Calculated properties

Task: estimate the DFT-r2SCAN result for B on the N site (B_N) (next to 2 Hf, 2 Ti and 2 V) in Hf₂Ti₃VN₆ (Pm, #6) (1 out of 12).
Answer: density of states within about 0.4 eV of the Fermi level 0.386 states/eV per atom, spin polarisation near the Fermi level 7.09 %, net spin moment of the cell 2.655 μB and largest spin moment on one atom 1.229 μB

Task: estimate the DFT-PBEsol result for neutral C on the N site (C_N) (site 2 of 3) in Zr₈C₃N₄ (C2/m, #12) (supercell of 30 atoms).
Answer: density of states within about 0.4 eV of the Fermi level 0.258 states/eV per atom

Task: estimate the DFT-r2SCAN result for In on the Si site (In_Si) in Zr₂Si₂TeSe (P4mm, #99) (1 out of 8).
Answer: density of states within about 0.4 eV of the Fermi level 0.225 states/eV per atom

Q: What does mBEEF give for Lu on the Ta site (Lu_Ta) (site 1 of 2) in 6R-tantalum disulphide (1 out of 8)?
A: The density of states within about 0.4 eV of the Fermi level is 0.433 states/eV per atom.

Task: estimate the DFT-r2SCAN result for Ga substituting for Ge in BaNi3Ge2 (P63/mmc) (1 in 12).
Answer: density of states within about 0.4 eV of the Fermi level 0.606 states/eV per atom

Task: estimate the DFT-r2SCAN result for As substituting for Sn in RuSn2 (I4/mcm) (1 in 16).
Answer: density of states within about 0.4 eV of the Fermi level 0.568 states/eV per atom

Task: estimate the DFT-r2SCAN result for Pd substituting for Hf in AlB2-type HfB2 (P6/mmm) (1 in 8).
Answer: density of states within about 0.4 eV of the Fermi level 0.158 states/eV per atom

Q: What does DFT-PBEsol give for a neutral Ti-site vacancy (V_Ti) (site 1 of 2) in Ti₃CoS₆ (R3̄, #148) (supercell of 30 atoms)?
A: The density of states within about 0.4 eV of the Fermi level is 0.464 states/eV per atom and the largest spin moment on one atom is 0.159 μB.

Task: estimate the HSE12s result for Rh on the Ti site (Rh_Ti) in L12 TiIr₃ (1 out of 8).
Answer: density of states within about 0.4 eV of the Fermi level 0.495 states/eV per atom

Task: estimate the HISS result for a neutral Ga-site vacancy (V_Ga) (site 3 of 4) in Y₂ScGa₉ (P4/mmm, #123) (supercell of 48 atoms).
Answer: density of states within about 0.4 eV of the Fermi level 0.306 states/eV per atom

Task: estimate the DFT-PBEsol result for In on the Sb site (In_Sb) in Yb₄Rh₇Sb₆ (Im3̄m, #229) (1 out of 24) (remark: doubtful: two programs disagree under PBEsol).
Answer: density of states within about 0.4 eV of the Fermi level 3.843 states/eV per atom

Q: What does DFT-r2SCAN give for Hf₂Ni₂Si₃ (P2₁/m, #11)?
A: The density of states within about 0.4 eV of the Fermi level is 0.387 states/eV per atom.

Q: What does DFT-PBEsol give for Se on the S site (Se_S) (site 3 of 3) in Sc₆GeS₅ (C2/m, #12) (1 out of 20)?
A: The density of states within about 0.4 eV of the Fermi level is 0.438 states/eV per atom.

Q: What does DFT-HSE06 give for neutral Ta on the Pt site (Ta_Pt) (site 4 of 4) in Ta₂Pt₉In (P4/mmm, #123) (supercell of 24 atoms)?
A: The density of states within about 0.4 eV of the Fermi level is 0.319 states/eV per atom.

Q: What does DFT-PBEsol give for a neutral P-on-Pt antisite (next to 3 Sb) in La2Pt2SbP (P3m1) (24-atom cell)?
A: The density of states within about 0.4 eV of the Fermi level is 0.470 states/eV per atom.

Q: What does HSE12 give for N on the O site (N_O) (site 1 of 3) in γ-trititanium pentaoxide (1 out of 20)?
A: The density of states within about 0.4 eV of the Fermi level is 0.170 states/eV per atom.

Task: estimate the DFT-PBEsol result for 4H-metallic silver (P6₃/mmc, #194).
Answer: density of states within about 0.4 eV of the Fermi level 0.270 states/eV per atom

Q: What does BEEF-vdW give for Br substituting for O (4-fold site) in orthorhombic LaTiO3 (Pnma) (1 in 24)?
A: The density of states within about 0.4 eV of the Fermi level is 0.614 states/eV per atom.

Q: What does HSE12 give for Ba substituting for La in CaLaPdCu (Amm2) (1 in 6)?
A: The density of states within about 0.4 eV of the Fermi level is 0.510 states/eV per atom.

Task: estimate the DFT-r2SCAN result for a neutral C vacancy in TiCrAlC (P-6m2) (32-atom cell).
Answer: density of states within about 0.4 eV of the Fermi level 0.528 states/eV per atom, spin polarisation near the Fermi level 13.11 % and net spin moment of the cell 13.45 μB

Task: estimate the DFT-HSE06 result for AuSn₄Sb₃ (Pmn2₁, #31).
Answer: density of states within about 0.4 eV of the Fermi level 0.090 states/eV per atom

Q: What does SG4 give for neutral Ti on the Zr site (Ti_Zr) (site 2 of 2) in Zr₃Ti₂N₅ (I4/mmm, #139) (supercell of 50 atoms)?
A: The density of states within about 0.4 eV of the Fermi level is 0.413 states/eV per atom.

Q: What does DFT-PBEsol give for S on the Se site (S_Se) (site 3 of 3) in Ti₅Se₈ (C2/m, #12) (1 out of 16)?
A: The density of states within about 0.4 eV of the Fermi level is 0.617 states/eV per atom.

Q: What does DFT-HSE06 give for Zn on the Cu site (Zn_Cu) in SrCu₄As₂ (P4₂/mnm, #136) (1 out of 16)?
A: The density of states within about 0.4 eV of the Fermi level is 0.148 states/eV per atom.

Q: What does DFT-PBEsol give for a neutral O interstitial (Oᵢ) in La₃Pd₄ (R3̄, #148) (supercell of 28 atoms)?
A: The density of states within about 0.4 eV of the Fermi level is 0.538 states/eV per atom.

Task: estimate the TASK result for a neutral Hf-site vacancy (V_Hf) (12-fold site) in Hf₄Co₇Ge₃Si₃ (R3m, #160) (supercell of 34 atoms).
Answer: density of states within about 0.4 eV of the Fermi level 0.395 states/eV per atom

Q: What does r2SCAN-L give for ZrAuGa (P3m1, #156)?
A: The density of states within about 0.4 eV of the Fermi level is 0.317 states/eV per atom.

Q: What does DFT-PBEsol give for ScCo₂Mg (Cmcm, #63)?
A: The density of states within about 0.4 eV of the Fermi level is 1.102 states/eV per atom, the shear modulus (Hill average) is 60.29 GPa, the Young's modulus (Hill average) is 154.4 GPa, the highest zone-centre vibration of the computed cell is 338.1 cm⁻¹, the Poisson's ratio (Hill average) is 0.281 and the longitudinal speed of sound in a polycrystal is 5.932 km/s.

Q: What does DFT (LDA) give for Hf₂TiN₂ (C2/m, #12)?
A: The density of states within about 0.4 eV of the Fermi level is 0.447 states/eV per atom.

Task: estimate the DFT-r2SCAN result for Pd on the Ir site (Pd_Ir) in BaIrSnGe (P4/nmm, #129) (1 out of 8).
Answer: density of states within about 0.4 eV of the Fermi level 0.450 states/eV per atom

Task: estimate the DFT-HSE06 result for PtPd2Te4Se2 (Cm) (remark: doubtful: the average over energy may be far from the value at the Fermi level itself, and can even change the other way).
Answer: density of states within about 0.4 eV of the Fermi level 0.271 states/eV per atom

Task: estimate the r2SCAN+rVV10 result for NiAuCu₂Zn₄ (R3̄m, #166).
Answer: density of states within about 0.4 eV of the Fermi level 0.275 states/eV per atom